Simulation summary

Al3AsSb2 in P-4m2, neutral H_i, 24-atom cell, chemical potentials of the pure elements
functional: PBE
energy of formation: 1.49 eV

MgZnO2 in P3m1, neutral Mg vacancy (site 1 of 3), 36-atom cell, from the pure elements
functional: PW91
remark: doubtful: it includes the strain energy of another functional's geometry
energy of formation: 8.81 eV

Ge4Si in C2/m, neutral H interstitial, 30-atom cell, Si-rich
functional: LDA
energy of formation: 1.15 eV

ordered Si0.5Ge2.5N4 in Pm, neutral Ge_i, 28-atom cell, chemical potentials of the pure elements
functional: r2SCAN
remark: doubtful: it includes the strain energy of another functional's geometry
energy of formation: 5.19 eV

MoSSe in Pnma, neutral V_S, 24-atom cell, chemical potentials of the pure elements
functional: LDA
remark: doubtful: it includes the strain energy of another functional's geometry
energy of formation: 3.65 eV

B2 VMn, neutral v_Mn, 32-atom host supercell, Mn-rich regime
functional: LDA
energy of formation: 2.61 eV

AuLiZn2 in Fm-3m, neutral Au_Li, 32-atom cell, chemical potentials of the pure elements
functional: PBEsol
energy of formation: 0.58 eV

InBPAs in P3m1, neutral V_In, 36-atom cell, chemical potentials of the pure elements
functional: MACE-MPA-0 (machine-learned potential)
energy of formation: 0.63 eV

In2GaAlN4 in I-4, neutral Al_In (site 1 of 2), 32-atom cell, chemical potentials of the pure elements
functional: PET-MAD-S 1.6 (machine-learned potential)
energy of formation: -2.54 eV

MgZnSi2N4 in Pc, neutral V_Si (site 2 of 2), 32-atom cell, chemical potentials of the pure elements
functional: PBEsol+D3
remark: doubtful: it includes the strain energy of another functional's geometry
energy of formation: 11.99 eV

TaNb2P3 in P-6m2, neutral V_P (next to 3 Nb and 3 Ta), 24-atom cell, chemical potentials of the pure elements
functional: vdW-DF-cx
remark: doubtful: it includes the strain energy of another functional's geometry
energy of formation: 4.59 eV

ScInGaAlN4 in P2/m, neutral In_Al, 32-atom cell, chemical potentials of the pure elements
functional: PBEsol
energy of formation: 3.45 eV

silicon (Si), neutral O_i, 32-atom cell, chemical potentials of the pure elements
functional: PBEsol
remark: doubtful: it includes the strain energy of another functional's geometry
energy of formation: -2.71 eV

ZrTa4C5 in I4/m, neutral O interstitial, 30-atom cell, from the pure elements
functional: MACE-MPA-0 (machine-learned potential)
energy of formation: 1.92 eV

Ti2AlC MAX phase in P63/mmc, neutral V_Ti, 32-atom cell, chemical potentials of the pure elements
functional: PW91
remark: doubtful: it includes the strain energy of another functional's geometry
energy of formation: 5.54 eV

2H-SiC in P63mc, neutral C vacancy, 48-atom cell, Si-rich
functional: PBEsol
energy of formation: 4.35 eV